HSE06 ΔSCF on r2SCAN+rVV10 geometries run on fluorinated α-Al2O3(0001) (15.3 bridging F/nm²) (remark: its lab check passed, but had no case like this) finished: BE(O 1s) relative to E_vac for interior atoms ~3 Å beneath the surface (single-line experimental calibration) = 538.25 eV
ωB97M-V without VV10//ωB97X-D3(BJ) run on gaseous SiMeBr, name: bromo(methyl)silicon finished: dipole moment = 1.88 D
ωB97X-D3(BJ) run on gaseous ReF2⁺, quintet, cation of: rhenium difluoride finished: zero-point vibrational energy = 0.107 eV
RPBE on rescaled rev-vdW-DF2 geometries run on single Br impurity on a lattice site in the uppermost plane of the stepped (10-15) surface of Ru, Br moves off-site on relaxation (remark: the same calculation in rev-vdW-DF2 missed its lab check on pure metals) finished: substitutional formation energy E_f (μ_Br from gaseous HBr minus 1/2 H2, μ_Ru from bulk solid Ru) = -1.14 eV, impurity segregation energy, E(this site) − E(same site type 3.9 Å deep) = -5.81 eV
ωB97X-D3(BJ) run on gaseous W(C2H4)(CO)4⁺, doublet, cation of: tetracarbonyl(ethylene)tungsten finished: lowest CO ligand spin population (Hirshfeld) = 0.02, maximum Hirshfeld spin on an individual carbonyl ligand = 0.18
HSE06 + Boltzmann transport with a constant mean free path run on NiAs2 (Pbca, #61), r2SCAN-relaxed structure, a < b < c (remark: not checked against measurements) finished: orbital MR (B ⊥ I, Bλ = 100 T nm, three-axis average) = 3.9 %, orbital MR (B ⊥ I, Bλ = 1000 T nm, three-axis average) = 120 %, ordinary (orbital) longitudinal magnetoresistance averaged over three axes at a field–mean-free-path product of 100 T nm = 1.0 %, ordinary (orbital) longitudinal magnetoresistance averaged over three axes at a field–mean-free-path product of 1000 T nm = 14 %
DFT (LDA) run on 5-layer stack of BN in Ab Ba Ac Ca Ac stacking, stacking written from the bottom layer up, anion sites capitalized (remark: not checked against measurements; the LDA lacks long-range dispersion) finished: interlayer binding energy Eb per interface = 10.09 meV/Å²
HSE06 on r2SCAN+rVV10 geometries run on tetragonal HfO2 in P42/nmc with La at 6.25% and Al at 6.25% of the cation sites and O vacancies at 3.12% of the O sites for charge neutrality, unstressed, disorder represented by a single Hf28La2Al2O62 quasirandom cell (remark: not checked against measurements; the polar phase is strongly distorted; the tetragonal cell is distorted, and is tetragonal only on average) finished: highest occupied energy level vs. that of the polar Pca2_1 polymorph, aligned on the anions = -0.18 eV, CBM position referenced to the CBM of the polar Pca21 phase, using anion alignment = 0.20 eV